Calculated properties

Q: What does r2SCAN+rVV10 give for the reaction C4H11O2Si* + H2O → C4H12O3Si + H* at a full inhibitor layer of butyltrihydroxysilane (bound by Si(nBu)(OH)3 + H* → SiC4H11O2* + H2O; 2.8 per nm²) on OH-terminated amorphous SiO$_2$ (4.1 OH nm⁻²) (1.45 nm² cell) (remark: one patch of a glass that a learned potential made; the slab has a lower form)?
A: The H-O distance of the bond formed in the reaction, in the product geometry is 0.98 angstrom.

Task: estimate the r2SCAN+rVV10 result for the reaction RuO3(OH)* + H2 → RuHO2(OH)2* on disordered RuO2 layer on Ru(0001), with 3.8 OH per nm² (a model of ruthenium's native oxide), carrying the product of O-H* + RuO4 → O-RuO3(OH)* (1.57 nm² cell) (remark: its electronic state is in doubt; one patch of a glass that a learned potential made; the reference surface relaxed to a lower form; the surface rearranged as it relaxed).
Answer: H-O distance of the bond formed in the reaction, in the product geometry 0.97 angstrom and Ru-H distance of the bond formed in the reaction, in the product geometry 1.59 angstrom

Q: What does r2SCAN+rVV10 give for the reaction OctPO3H2 → C8H18O3P* + H* (by O-H scission; OctPO3H2 = octylphosphonic acid) on OH-terminated amorphous HfO$_2$ (6.7 OH nm⁻²) (2.39 nm² cell) (remark: one patch of a glass that a learned potential made)?
A: The H-O distance of the bond formed in the reaction, in the product geometry is 0.98 angstrom and the O-Hf distance of the bond formed in the reaction, in the product geometry is 2.06 angstrom.

Q: What does r2SCAN+rVV10 give for the reaction Ru(C5H5)* + H2 → RuH(C5H5)* + H* (with that H on an atom that held the fragment) on amorphous Ta2O5 with 4.7 OH per nm², carrying the product of O-H* + RuCp2 → O-Ru(C5H5)* + CpH (1.27 nm² cell) (remark: one patch of a glass that a learned potential made; the slab has a lower form)?
A: The H-O distance of the bond formed in the reaction, in the product geometry is 0.96 angstrom and the Ru-H distance of the bond formed in the reaction, in the product geometry is 1.65 angstrom.